At the TASK level, In₇GaP₅Sb₃ [R3m, #160] (remark: doubtful: the gap is so narrow that the bands may be crossed or inverted) shows a calculated smallest direct gap of 0.113 eV.
At the GW (G₀W₀@HSE06) level, Cs₂BaSrTe₂F₂ [P4mm, #99] (at a pressure of 4.5 GPa) shows a calculated smallest direct gap of 2.604 eV.